DFT results

The complex formed by a P-for-Si substitution and the H interstitial in zircon-type ZrSiO4 (lowest-energy structure taken separately for each charge) was studied in hybrid DFT (HSE06) (remark: not checked against measurements), where its ε(0/-2) − E_VBM at ΔV/V = +1.5% (hydrostatic) equals 5.785 eV, its defect level E(0/-2) − E_v, (001) biaxial strain of -2% equals 5.914 eV, its defect level E(0/-2) − E_v, (001) biaxial strain of +2% equals 5.825 eV, its Fermi level above E_V at which the stable charge state changes between 0 and -2, for the lowest-energy defect orientation at -1% strain under uniaxial stress along [100] equals 5.890 eV and its Fermi level above E_V at which the stable charge state changes between 0 and -2, for the lowest-energy defect orientation at +1% strain under uniaxial stress along [100] equals 5.873 eV.